Computed values

crystal & symmetry & case & functional & remark & result \\
\hline
Si(110), with one F on each top Si atom & - & etch step (*Si)(*SiF)SiF2 + HF(g) → (*Si)SiF3 + *SiHF (HF breaking the Si-Si chain bond; once the site has reacted with 1 F2), 1.25 nm² cell & transition-state theory on RPBE//r2SCAN+rVV10 & r2SCAN+rVV10 missed its lab check on barriers & log10 of the rate of crossing the barrier in s⁻¹ (from the gas at 1 Torr, per free site, 25 °C) -24.7; log10 of the rate of crossing the barrier in s⁻¹ (from the gas at 1 Torr, per free site, 250 °C) -13.0; log10 of the rate of crossing the barrier in s⁻¹ (from the gas at 1 Torr, per free site, 600 °C) -6.7 \\
FeSi-type ruthenium monosilicide & - & copper interstitial defect & HSE06 hybrid DFT & - & distance from the Cu atom to its nearest neighbour, Si (charge +1) 2.07 Å; distance from the Cu atom to its nearest neighbour, Si (charge 0) 2.08 Å \\
amorphous Ga$_2$O$_3$ (a-Ga$_2$O$_3$) & - & O atom (bonded to 3 Ga; 3.68 Å from the defect) at interstitial H (charge -1; as a hydroxyl; nearest metals Ga at 2.4 Å, Ga at 2.4 Å, Ga at 2.8 Å, Ga at 3.2 Å and Ga at 3.4 Å) & HSE06 on r2SCAN geometries & such values missed their lab check; a learned potential made the glass; metals trap two of the electrons, and in HSE06 such forms are almost never as stable as charge +1; includes a lasting rearrangement of the glass & quadrupole coupling C_Q of ¹⁷O -3.41 MHz \\
the coincidence interface of Si-terminated NiSi2(111) with N-terminated TiN(111) & - & matched at 7:12 surface cells, rotated by 10.9°, TiN strained by -2.8% and -2.8% & r2SCAN meta-GGA & an idealized interface; a lower structure may exist & shortest Ni-N distance across the interface 3.07 Å; shortest Ni-Ti distance across the interface 3.98 Å; shortest Si-N distance across the interface 1.75 Å; shortest Si-Ti distance across the interface 2.71 Å \\
bare wurtzite ZnO(10-10) & - & ordered monolayer of the thiol C10H5F17S (R-SH → RS* + H*, R = 1H,1H,2H,2H-perfluorodecyl, H* on a surface anion), 2.98 molecules per nm², 1 per cell & rev-vdW-DF2 & this kind of calculation missed its lab check; such tilts were far too large & tilt of the tails from the surface normal 43 degrees \\
Sn_Al substitutional defect at the 180° DW on (10$\bar{1}$0) in wz-AlN & - & the zigzag inversion boundary IDB*, charge +1, one defect per 93 Å² of wall, wall moving held flat & PBEsol on r2SCAN+rVV10 geometries & not checked against measurements; uncorrected for its images' field, which can attract the wall & barrier for the wall to step through the defect (easier direction) 2.775 eV; barrier for the wall to step through the defect (harder direction) 2.841 eV; highest overall climb for the wall to pass the defect (easier direction) 2.971 eV; highest overall climb for the wall to pass the defect (harder direction) 2.984 eV \\
aqueous conversion of [SbCl3(OH)]⁻ (seesaw, singlet) to [SbCl3(OH)(H2O)]⁻ (square pyramidal, singlet) & - & balanced by liquid water & PBE0-D3(BJ)/SMD//B3LYP-D4 with no outer waters & not checked against measurements & standard Gibbs energy change at 25 °C 11.2 kJ/mol \\
indium mononitride & P6$_3$mc & Sn_In at the (10$\bar{1}$0) IDB* inversion domain boundary, charge +1 & HSE06 on r2SCAN geometries & not checked against measurements & segregation energy (on the site nearest the fault plane, negative if bound) 0.031 eV; segregation energy (on the lowest site near the fault, negative if bound) -0.094 eV \\